Sn6Ge5Si (P1) | rev-vdW-DF2 | density of states N(E) averaged over approximately E$_F$ ± 0.4 eV: 0.101 states/eV per atom
ordered Zr$_{1.5}$Ti$_{0.5}$Te$_2$P, isolated sheet | DFT (PBEsol) | mean nearest-neighbour distance: 2.660 Å | thickness d from the bottommost to the topmost atom: 6.598 Å | lattice parameter a: 3.728 Å | b: 6.461 Å | mean nearest-neighbour (NN) distance of titanium for a coordination number of 6: 2.648 Å | mean nearest-neighbour (NN) distance of zirconium for a coordination number of 6: 2.734 Å
GeSi$_5$ (Imm2), (100)-oriented surface, slab thickness 5.8 Å, H-passivated | DFT (PBE) | IP: 4.80 eV
cubic spinel Ga$_2$ZnO$_4$, Ga$_\text{Zn}^{0}$ defect, 28 atoms per supercell | DFT (PBEsol) | calculated largest E$_g$ near the Fermi energy: 2.150 eV | calculated energy gap between occupied and unoccupied states: 0.000 eV
SnSi$_2$Ge$_3$ (I$\bar{4}$m2), (100)-oriented surface, slab thickness 4.0 Å, H-passivated | MACE-MPA-0 (machine-learned potential) | surface formation energy with respect to the bulk and H$_2$ molecules: 0.165 J m-2
6H-ZnSe, In$_\text{Zn}$ defect (site 1 of 3), 1/18 substitution | DFT (PBE) (remark: doubtful: it includes the strain energy of another functional's geometry) | energy of substitution: 1.32 eV
CuO (P4$_2$/mmc), (101)-oriented surface, 7.7-Å-thick slab | DFT (PBE) | work function φ: 5.39 eV; vs observed: CuO (C2/c): work function = 5.34 eV (photoelectric threshold of semiconductor, surface possibly not fully clean)
Ce2ZrO6 (P-3m1), (10-10) surface, 6.5 Å film | PET-OMat-S (machine-learned potential) | E$_{surf}$: 1.12 J m-2
ordered Hf$_{1.5}$Zr$_{1.5}$CN (P1), S$_\text{N}$ defect (next to 4 Hf and 2 Zr), 1/6 substitution | AM05 | density of states N(E) averaged over approximately E$_F$ ± 0.4 eV: 0.486 states/eV per atom
AgAu (R$\bar{3}$m), (11$\bar{2}$0)-oriented surface, 4.3-Å-thick slab | vdW-DF | E$_{surf}$: 0.95 J m-2
β1-Ni$_3$Si, H$_\text{i}^{0}$ defect, 32 atoms per supercell | DFT (PBE) | largest atomic shift in the host crystal: 0.027 Å
ordered Ta$_{0.5}$Nb$_{0.5}$As$_{0.5}$P$_{0.5}$ (Pc), (010)-oriented surface, 4.8-Å-thick slab | BLYP | work function φ: 4.22 eV